According to DFT-r2SCAN, a Rh-on-Co substitution (14-fold site) in RuCo$_2$Ni$_2$Al$_5$ [Cm, no. 8] (1 of 6 replaced) has a density of states within about 0.4 eV of the Fermi energy of 0.259 states/eV per atom, a spin polarization around the Fermi energy of 20.47 %, a net spin magnetic moment per cell of 5.722 μ_B and a maximum site-projected spin moment of 1.167 μ_B.
According to PET-OMAD-S (machine-learned potential), SrCuPtGe2 [I-4m2] has an atomic volume of 19 Å3/atom.
According to DFT-r2SCAN, Mg$_{14}$InSn [P4/mmm, no. 123] has a density of states within about 0.4 eV of the Fermi energy of 0.378 states/eV per atom.
According to DFT-PBEsol, an As-on-O substitution in rhombohedral cadmium metastannate (1 of 24 replaced) has a ΔE$_{sub}$ of 5.3 eV.